First-principles data

Fe₁₄O₁₅ (space group P1̄) was studied in r²SCAN+U, where its ΔE_f equals -1.47 eV per atom.
Within r²SCAN+U, CaLaCoNbO₆ (space group Pc) (T = 600 K) is found to have a lattice thermal conductivity κ_L of 1.8 W/(m K), a lattice contribution to thermal conductivity in the isotopically pure limit of 1.8 W/(m K), a lattice thermal conductivity of a polycrystal with 100 nm grains of 1.6 W/(m K), a thermal diffusivity α (lattice only) of 0.58 mm²/s, a volumetric specific heat at constant volume of 3.14 MJ/(m³ K) and an anharmonic linewidth/frequency (heat-capacity-weighted, %) of 7.0.